Simulation summary

transition-state theory on rev-vdW-DF2//r2SCAN+rVV10 run on bare Cu(100), reaction MoCl5 → MoCl4* + Cl* at a full inhibitor layer of (dimethylamino)trimethylsilane (bound by SiMe3(NMe2) → SiC5H14N* + ½ H2; 2.0 per nm²), 1.01 nm² cell, gas at 10 Pa (remark: not checked against measurements; an unconfirmed saddle; the adsorbed precursor is ionized, so this holds only at about one per cell; with estimated vibrations) finished: log10 of the site-normalized net reaction rate in s⁻¹ at 250 °C, with competing channels neglected = 4.1, log10 of the site-normalized net reaction rate in s⁻¹ at 400 °C, with competing channels neglected = 1.1, log10 of the site-normalized net reaction rate in s⁻¹ at 550 °C, with competing channels neglected = -1.5
transition-state theory on r2SCAN+rVV10 run on amorphous Si3N4 film surface with NH2 and NH site densities of 4.3 and 4.3 nm⁻², respectively, reaction [C2H4S2]H* + Hf(NMe2)4 → [C2H4S2]Hf(NMe2)3* + HNMe2 (Hf(NMe2)4 = tetrakis(dimethylamido)hafnium) at a full inhibitor layer of 1,2-ethanedithiol (bound by ethanedithiol + NH2* → C2H5S2* + NH3; 3.4 per nm²), 1.16 nm² periodic slab, gas held at 10 Pa (remark: not checked against measurements; its edge-sharing tetrahedra may be unusually reactive; one patch of a glass that a learned potential made; the reference layer relaxed to a lower form; the slab has a lower form; the top may be a constrained point on the way into the layer; with estimated vibrations) finished: log10 of the site-normalized net reaction rate in s⁻¹ at 150 °C, with competing channels neglected = 4.0, log10 of the site-normalized net reaction rate in s⁻¹ at 250 °C, with competing channels neglected = 3.0, log10 of the site-normalized net reaction rate in s⁻¹ at 350 °C, with competing channels neglected = 2.0
transition-state theory on r2SCAN+rVV10 run on bare Ru(0001), reaction HfCl4 → HfCl4* (between the inhibitors) at a full inhibitor layer of pivalic acid (bound by tBuCOOH → C5H9O2* + ½ H2; 3.8 per nm²), less one molecule per cell,, 1.57 nm² cell, gas at 10 Pa (remark: not checked against measurements; from a constrained structure, not a true saddle; the inhibitors move aside, over an unknown barrier; the top may be a constrained point on the way into the layer; with estimated vibrations) finished: log10 of the prefactor of the reaction from the adsorbed state in s⁻¹ at 250 °C = 12.4
transition-state theory on r2SCAN+rVV10 run on amorphous HfO2 surface bearing 6.7 OH groups per nm², (cyclopentadienyl)trimethoxohafnium adsorbed on a full inhibitor layer of aniline (bound by aniline + OH* → C6H6N* + H2O; 4.2 per nm²), less one molecule per cell,, 1.19 nm² periodic slab, gas held at 10 Pa (remark: not checked against measurements; it binds more strongly between the inhibitors; one patch of a glass that a learned potential made; rates may be too high at low temperature; with estimated vibrations) finished: log10(θ) at adsorption-desorption equilibrium for the intact molecule, 250 °C, reactions ignored = -5.8
transition-state theory on optB88-vdW//r2SCAN+rVV10 run on amorphous TiO2 surface bearing 4.1 OH groups per nm², reaction O-H* + Ru(EtCp)(dmpd) → O-Ru(dmpd)* + EtCpH (Ru(EtCp)(dmpd) = (2,4-dimethylpentadienyl)(ethylcyclopentadienyl)ruthenium), 1.46 nm² periodic slab, gas held at 10 Pa (remark: r2SCAN+rVV10 missed its lab check on sticking probabilities; one patch of a glass that a learned potential made) finished: log10[k(250 °C)/s⁻¹] for the adsorbed precursor state reacting = -2.1
RPBE//r2SCAN+rVV10 run on clean W(110) surface, reaction C5H7N2* + H2 → IMe + H* at a full inhibitor layer of 1,3-dimethylimidazol-2-ylidene (bound by IMe → C5H7N2* + ½ H2; 3.4 per nm²), in-plane cell area 1.48 nm² (remark: r2SCAN+rVV10 missed its lab check on layers' densities and losses; the saddle may be that of another motion) finished: transition-state energy relative to the adsorbed state = 0.69 eV, ΔE‡ relative to the separated reactants = 0.71 eV, max ΔE‡ from a minimum on the path = 1.04 eV
transition-state theory on rev-vdW-DF2//r2SCAN+rVV10 run on amorphous SiO2 surface bearing 4.1 OH groups per nm², reaction O-[C3H9Si]* + GaCl3 → O-GaCl2* + [C3H9Si]Cl at a full inhibitor layer of (dimethylamino)trimethylsilane (bound by SiMe3(NMe2) + H* → SiC3H9* + C2H7N; 2.8 per nm²), 1.45 nm² periodic slab, gas held at 10 Pa (remark: not checked against measurements; one patch of a glass that a learned potential made; the slab has a lower form; with estimated vibrations) finished: log10[k(250 °C)/s⁻¹] for the adsorbed precursor state reacting = -2.5
HSE06-D3(BJ)//r2SCAN+rVV10 run on hydroxylated rutile SnO2(110) surface, terminal OH density 4.7 nm⁻² and bridging OH density 4.7 nm⁻², tetrakis(dimethylamido)hafnium adsorbed on a full inhibitor layer of (dimethylamino)trimethylsilane (bound by SiMe3(NMe2) + H* → SiC3H9* + C2H7N; 2.3 per nm²), less one molecule per cell,, in-plane cell area 1.29 nm² (remark: not checked against measurements; sensitive to the slab's thickness) finished: adsorption energy for molecular (undissociated) adsorption, negative if favorable = -1.14 eV
r2SCAN+rVV10 run on (0001) surface of wurtzite CoO bearing 5.7 bridging OH groups per square nanometre, representing cobalt native oxide, HfCl4 adsorbed on a full inhibitor layer of 3-hexyne (bound by hexyne + H* → C6H11*; 2.8 per nm²), in-plane cell area 1.40 nm² (remark: not checked against measurements) finished: adsorption energy for molecular (undissociated) adsorption, negative if favorable = -0.37 eV
transition-state theory on optB88-vdW//r2SCAN+rVV10 run on Si(110):H with one Si–H bond per top-layer atom, reaction Si-H* + HfCp(NMe2)3 → Si-Hf(NMe2)3* + CpH (HfCp(NMe2)3 = (cyclopentadienyl)tris(dimethylamido)hafnium), 1.25 nm² periodic slab, gas held at 10 Pa (remark: r2SCAN+rVV10 missed its lab check on sticking probabilities; with estimated vibrations) finished: log10 of the site-normalized net reaction rate in s⁻¹ at 150 °C, with competing channels neglected = -20.5, log10 of the site-normalized net reaction rate in s⁻¹ at 250 °C, with competing channels neglected = -17.1, log10 of the site-normalized net reaction rate in s⁻¹ at 350 °C, with competing channels neglected = -14.8, log10 of the site-normalized net reaction rate in s⁻¹ at 450 °C, with competing channels neglected = -13.1
transition-state theory on optB88-vdW//r2SCAN+rVV10 run on hydroxylated wz-ZnO(0001) slab with a bridging OH surface density of 5.6 nm⁻², reaction O-H* + MoCl5 → O-MoCl4* + HCl, 1.08 nm² periodic slab, gas held at 10 Pa (remark: r2SCAN+rVV10 missed its lab check on sticking probabilities; a higher saddle may lie on the way; includes a rearrangement of the surface; the polar slab has an unscreened field; the saddle may be that of another motion; with estimated vibrations) finished: log10 of the site-normalized net reaction rate in s⁻¹ at 150 °C, with competing channels neglected = -5.0, log10 of the site-normalized net reaction rate in s⁻¹ at 250 °C, with competing channels neglected = -1.5, log10 of the site-normalized net reaction rate in s⁻¹ at 350 °C, with competing channels neglected = 0.9, log10 of the site-normalized net reaction rate in s⁻¹ at 450 °C, with competing channels neglected = 2.6
r2SCAN+rVV10 run on pristine TiN(100), reaction [C6H5O]* + MoCl5 → Cl* + [C6H5O]MoCl4 at a full inhibitor layer of phenol (bound by phenol → C6H5O* + ½ H2; 5.6 per nm²), less one molecule per cell,, in-plane cell area 1.78 nm² (remark: not checked against measurements; from a constrained structure, not a true saddle; the top may be a constrained point on the way into the layer) finished: ΔE‡ relative to the separated reactants = -0.17 eV